First-principles data

DFT-r2SCAN gives a (10-10)-oriented Ru₃Al surface [P6₃/mmc] a WF of 4.76 eV.